Hf3Sn2C2 (R-3m) by DFT-r2SCAN => density 10.33 g/cm³, cohesive energy 6.50 eV/atom, states at Fermi level 0.651 per eV per atom